Calculated properties

Within HSE06-D3(BJ)//r²SCAN+rVV10, the etch step (*O)Si(OH)3 + H2O(g) + H2O(g) → *OH + H2O(g) + Si(OH)4(g) (H2O breaking the last Si-O back bond, with a second H2O as the proton's relay; once the site has reacted with 2 H2O) on amorphous SiO2 with 4.1 OH per nm² (at the Si that starts bonded to O at 1.62, O at 1.63, O at 1.63 and O at 1.63 Å, whose 1.63 Å bond breaks, 1.45 nm² cell) (remark: not checked against measurements; one patch of a glass that a learned potential made; one site of one small amorphous model; the surface is metastable, as it has a lower form) is found to have an E_coads (both molecules before reaction, negative when bound) of -1.39 eV, a reaction energy from separated reactants to separated products of 0.80 eV, an energy change on forming the adsorbed products from the separated reactants of -0.89 eV and a combined desorption energy of the two volatile products of 1.69 eV.